Computed values

r2SCAN predicts that hexagonal ZrNbRh₆ (P6₃/mmc) has a mean interband ε2 from 800 to 2500 nm of 52. r2SCAN predicts that monoclinic PdCuZn (P2₁/m) has a mean interband ε2 from 800 to 2500 nm of 14. r²SCAN+rVV10 gives rhombohedral AgSb₂TeS₃ (R3̄m) a mean interband ε2 from 800 to 2500 nm of 5.0. r2SCAN gives trigonal Nb₁₀Sn₇ (P3̄1m) a mean interband ε2 from 800 to 2500 nm of 42. r2SCAN gives rhombohedral Sc₈Ge₃PSe₄ (R3̄m) a mean interband ε2 from 800 to 2500 nm of 9.3. r2SCAN gives hexagonal LiErSn (P6₃mc) a mean interband ε2 from 800 to 2500 nm of 14. r2SCAN predicts that FeAu2 (I4/mmm) has a mean interband ε2 from 800 to 2500 nm of 49. r2SCAN predicts that orthorhombic Fe₃Rh₄Al (Pmmm) has a mean interband ε2 from 800 to 2500 nm of 24. r2SCAN gives orthorhombic LaSc₂Se₄ (Cmcm) a mean interband ε2 from 800 to 2500 nm of 7.3. r2SCAN predicts that monoclinic PtRhO₄ (P2/m) has a mean interband ε2 from 800 to 2500 nm of 8.4. r2SCAN predicts that Y2Ni2Ir (C2/c) has a mean interband ε2 from 800 to 2500 nm of 42. r²SCAN+rVV10 predicts that La2NiAs (Cmcm) has a mean interband ε2 from 800 to 2500 nm of 20. r2SCAN gives monoclinic Hf₂PtAu₆ (C2/m) a mean interband ε2 from 800 to 2500 nm of 30. r2SCAN predicts that tetragonal Ni₄Pt (I4/m) has a mean interband ε2 from 800 to 2500 nm of 42. r²SCAN+rVV10 gives Ba2AgSb3 (Fmmm) a mean interband ε2 from 800 to 2500 nm of 12. r2SCAN gives orthorhombic Pd₆Cu₅Se (Immm) a mean interband ε2 from 800 to 2500 nm of 50. r2SCAN gives ZrNbSb (Pnma) a mean interband ε2 from 800 to 2500 nm of 36. r2SCAN predicts that YFeSi3 (I4mm) has a mean interband ε2 from 800 to 2500 nm of 27. r2SCAN predicts that BaHfCuAs3 (Cmcm) has a mean interband ε2 from 800 to 2500 nm of 12. r2SCAN gives trigonal ScHfAg₂Sn₂ (P3m1) a mean interband ε2 from 800 to 2500 nm of 25. r2SCAN predicts that rhombohedral Zr₂GeSb (R3̄m) has a mean interband ε2 from 800 to 2500 nm of 12. r2SCAN predicts that rhombohedral Sr₂Rh₂Cu₁₅ (R3̄m) has a mean interband ε2 from 800 to 2500 nm of 48. r2SCAN gives tetragonal SrHfRh (P4/nmm) a mean interband ε2 from 800 to 2500 nm of 20. r2SCAN predicts that La2Pt3Ga2 (Cmcm) has a mean interband ε2 from 800 to 2500 nm of 38.